Computed values

[HSE06] monoclinic HfO2, Cr at the Hf position, charge +2, spin 1, about C1 symmetry, nucleus: O with 1 Cr at 1.65 Å and 2 Hf at 2.30 to 2.81 Å, 1.65 Å from the atom with the most spin (remark: a lower, rearranged state exists): p contribution to the site's PAW-sphere spin magnetisation = -0.096 electrons
[HSE06 on r2SCAN geometries] amorphous 3:1:1 indium-gallium-zinc oxide, Zn atom (bonded to 4 O; 2.84 Å from the defect) at interstitial H (charge +1; as a hydroxyl; nearest metals In at 2.5 Å, Zn at 2.6 Å, In at 2.8 Å, In at 2.8 Å and Zn at 2.8 Å) (remark: such values missed their lab check; a learned potential made the glass; includes a lasting rearrangement of the glass): electric quadrupole interaction constant C_Q(⁶⁷Zn) = 23.7 MHz
[r2SCAN+rVV10] bare TiN(100), tricarbonyl(2,3-dimethylbutadiene)ruthenium adsorbed on a full inhibitor layer of 3-hexyne (bound by hexyne → C6H9* + ½ H2; 2.8 per nm²), less one molecule per cell,, 1.78 nm² cell (remark: its electronic state is in doubt; the adsorbed precursor has a lower state, perhaps behind a barrier): d_min(O_molecule–Ti_surface) = 2.27 Å, height of the precursor's Ru relative to the undisturbed layer's topmost non-H atom = 0.5 Å, Bader net charge of the adsorbate = -0.06 e
[PBE0-D3(BJ)/SMD//B3LYP-D4] H3O⁺-assisted cleavage of the Si–O bond by HF in water for the SiF3-OSiH3 cluster model of SiO2, 3 further explicit waters, etchant at 1 mol/L, its parts already together, associative path (remark: this method missed its lab check; the change with temperature is unreliable): base-10 logarithm of the per-bond Eyring rate in s⁻¹ at 80 °C and a pre-associated etchant concentration of 1 mol L⁻¹ = 3.4
[ωB97M-V//ωB97X-D3(BJ)] gas-phase reaction Hf(MeCp)2(CH3)2 + SiH3NHSiH3 → Hf(N(SiH3)2)(MeCp)(CH3)2 + MeCpH, second reactant: a molecular model of an imide bridge; surface modeled: silicon nitride; MeCpH: 1-methylcyclopentadiene (remark: not checked against measurements): enthalpy change of the reaction at 298 K = 64.2 kJ/mol, Gibbs free energy of reaction at 100 °C and 1 bar = 52.4 kJ/mol, Gibbs free energy of reaction at 200 °C and 1 bar = 49.6 kJ/mol, Gibbs free energy of reaction at 300 °C and 1 bar = 46.9 kJ/mol, Gibbs free energy of reaction at 400 °C and 1 bar = 44.3 kJ/mol
[r2SCAN+rVV10] monolayer Cl-terminated Si(111) (one Cl per top Si atom) after uptake of a further 6.9 Cl atoms per nm², 1.15 nm² cell (remark: a rebuilt layer, which a real surface needn't reach; this method missed its lab check on level shifts): change in the vacuum level from the unmodified surface, with potentials aligned deep in the slab = 0.27 eV
[rev-vdW-DF2//r2SCAN+rVV10] clean (110) facet of W, MoCl5 adsorbed on a full inhibitor layer of butylphosphonic acid (bound by BuPO3H2 → PC4H10O3* + ½ H2; 5.4 per nm²), less one molecule per cell,, 1.48 nm² cell (remark: not checked against measurements; the adsorbed precursor is ionized, so this holds only at about one per cell; the reference layer relaxed to a lower form): adsorption energy for molecular (undissociated) adsorption, negative if favourable = -2.11 eV
[CCSD(T)//ωB97X-D3(BJ)] dipolar dissociation (DD) channel e⁻ + CuFCl → Cl⁻ + [CuF]⁺ + e⁻ (gas phase) (remark: not checked against measurements): thermochemical onset at 0 K = 9.85 eV
[detailed balance with unit sticking on r2SCAN+rVV10//rev-vdW-DF2] surface-bound SiF3N(CH3)2 on silicon-terminated C54-TiSi2(111) (remark: the same calculation in rev-vdW-DF2 missed its lab check on binding energies): log₁₀ of the desorption rate coefficient in s⁻¹ at 200 °C = 11.8, log₁₀ of the desorption rate coefficient in s⁻¹ at 300 °C = 12.6, log₁₀ of the desorption rate coefficient in s⁻¹ at 400 °C = 13.2
[r2SCAN+rVV10] AlN(10-10), starting from the clean surface, with 3.2 N per nm² each exchanged for 3 Cl, 0.93 nm² cell: average Bader charge on added Cl atoms coordinated to 2 Al = -0.86 e, d_Cl-Al (avg.), added Cl bound to 2 Al = 2.311 Å
[rev-vdW-DF2] Mo(N(CH3)2)4 adsorbed on Mo(111) (remark: this method missed its lab check): adsorption energy E_ads (negative = bound) = -3.58 eV, formation energy relative to Mo(s), CH4(g), NH3(g) and H2(g) = 5.62 eV
[r2SCAN+rVV10] Fe_2 cluster on 1L-WSe2, lowest heaped or upright form: shortest Fe-Fe internuclear distance in the cluster = 2.17 Å, shortest distance to a surface Se atom = 2.34 Å, Bader net charge on the supported cluster (positive = electron-deficient) = 0.40 e, cluster net spin magnetic moment from Hirshfeld analysis = 6.1 μB, binding energy of the cluster to the surface, relative to the free cluster in the same frozen geometry (positive if bound) = 1.57 eV
[optB86b-vdW on r2SCAN geometries] NiAl [No. 221], Al vacancy diffusion, self-diffusion, rich limits set by the pure elements or spontaneous vacancies, ignoring other compounds (remark: the same calculation in r2SCAN missed its lab check; an upper bound; diffusion in real samples may be far faster): activation energy of diffusion with equilibrium vacancies, Ni-rich = 2.58 eV, activation energy of diffusion with equilibrium vacancies, Al-rich = 3.65 eV
[r2SCAN with semicore states] low-density a-InGaZnO4 model with ρ = 4.75 g·cm⁻³, Ga atom (bonded to 4 O at 1.79 to 1.94 Å), defect-free, quenched sample 5 (remark: such values missed their lab check; a learned potential made the glass; the sign means little, as η is near 1): ⁷¹Ga quadrupole coupling C_Q (eQV_zz/h) = 24.7 MHz
[r2SCAN] interstitial Mg in densified vitreous SiO2, charge +1, mean over cells' lowest sites (remark: this method missed its lab check; the glass is a bond-switching model; charge or spin leaves the guest in some cells): NN distance around Mg = 1.89 Å
[r2SCAN+rVV10] layered hexagonal (held flat) Ga0.75Sc0.25N with Y on 8.33% of the cation sites, stress-free, one quasi-random Ga32Sc12Y4N48 cell: average Bader charge per Ga atom = 1.66 e, average Bader charge per Y atom = 1.98 e, average Bader charge per Sc atom = 1.90 e, average Bader charge per N atom = -1.75 e
[LDA] tetragonal (P42/nmc) Hf0.5Zr0.5O2 doped with 6.25 at.% Ge (cation basis), clamped to the polar phase's (001) plane at +2% biaxial strain, in its own lowest orientation, one quasi-random Hf15Zr15Ge2O64 cell (remark: the same calculation in r2SCAN+rVV10 missed its lab check; the tetragonal cell is distorted, and is tetragonal only on average): total energy relative to the ferroelectric orthorhombic (Pca2_1) film = -7.3 meV per formula unit
[r2SCAN] α-quartz SiO2, Si interstitial, charge +4, C1 symmetry, atom: the defect's Si, with 4 O as neighbours (remark: further local modes may be missing): Einstein wavenumber ν̃_E in the stiffest direction with the remaining atoms held fixed = 788 cm^-1, second-highest vibrational wavenumber from the single-atom partial Hessian (all other atoms frozen) = 674 cm^-1, Einstein-oscillator wavenumber ν̃_E for one atom vibrating along its axis of smallest force constant in an otherwise rigid lattice = 449 cm^-1
[rev-vdW-DF2] Si(CH3)3 adsorbed on Ir(111): shortest interfacial Si–Ir bond, adsorbate Si to surface Ir = 2.44 Å, C–Si bond length in the adsorbate = 1.89 Å
[LAK on r2SCAN geometries] amorphous 1:3:2 indium-gallium-zinc oxide, O atom (bonded to 2 Ga and 2 Zn; 3.18 Å from the defect) at interstitial H (charge -1; as H on metal; nearest metals Zn at 1.6 Å, Ga at 1.8 Å, Zn at 2.8 Å, Zn at 2.9 Å and Ga at 2.9 Å) (remark: such values missed their lab check; a learned potential made the glass; usually not the lowest form at this charge): ¹⁷O quadrupole coupling C_Q (eQV_zz/h) = -2.28 MHz
[LAK on r2SCAN geometries] glassy In2O3, In atom (with a share of the trapped electrons; neighbours O at 2.18, 2.22, 2.24, 2.32 and 2.36 Å; nearest metal In at 2.90 Å; 6.36 Å from the defect) at interstitial H (charge -1; as a hydroxyl; nearest metals In at 2.7 Å, In at 2.9 Å, In at 2.9 Å, In at 3.0 Å and In at 3.2 Å) (remark: such values missed their lab check, which had only other elements; a learned potential made the glass; the structure isn't a minimum in HSE06; it may ionize in a larger cell; metals trap two of the electrons, and in HSE06 such forms are almost never as stable as charge +1; includes a lasting rearrangement of the glass; the sign means little, as η is near 1): ¹¹⁵In quadrupolar coupling constant C_Q = -112 MHz, electric field gradient asymmetry parameter = 0.95
[r2SCAN] c-BP, La at the B position, neutral, La relaxed off the site: interatomic distance from La to each of its 3 nearest P among the neighbours of La and of its original site = 2.56 Å, interatomic distance from La to each of its 2 nearest B among the neighbours of La and of its original site = 2.74 Å, La–P distance (4th nearest P among the neighbors of La and of its original site) = 2.77 Å
[ωB97M-V//ωB97X-D3(BJ)] gaseous InMe(NCO)⁻, anion of: (isocyanato)(methyl)indium: multiplicity of the most stable spin state = 1
[B2GP-PLYP-D3(BJ)//ωB97X-D3(BJ)] the gas-phase dissociative ionization e⁻ + RuMeF → RuF⁺ + CH3 + 2 e⁻ (remark: not checked against measurements): thermochemical onset at 0 K = 10.68 eV